First-principles data

Calculations on an Al–Cd defect pair (Al_{Ga}–Cd_{Ga}) in alpha-GaN (charge 0, spin 1/2, about Cs symmetry, nucleus: Ga with 4 N at 1.93 to 1.95 Å, 1.94 Å from the atom with the most spin, mean of 2 alike) with DD-PBE0 on HSE06 geometries (remark: the isotropic part lacks core polarization) yield a ⁶⁹Ga isotropic hyperfine coupling of -85.4 MHz and an axial hyperfine coupling constant b of ⁶⁹Ga (with A∥ = a + 2b) of 1.66 MHz.
Calculations on Fe on Ga's site next to N on O's site in β-Ga2O3 [C2/m] (charge +1, spin 5/2, on the Ga site with 6 O at a mean 2.00 Å and the O site with 3 Ga at a mean 1.87 Å, about Cs symmetry, nucleus: Ga with 3 O at 1.83 to 1.86 Å and 1 N at 1.96 Å, 3.39 Å from the atom with the most spin, mean of 2 alike) with HSE06 (remark: the isotropic part lacks core polarization) yield a ⁶⁹Ga isotropic hyperfine coupling of 2.81 MHz and an axial hyperfine coupling constant b of ⁶⁹Ga (with A∥ = a + 2b) of 0.56 MHz.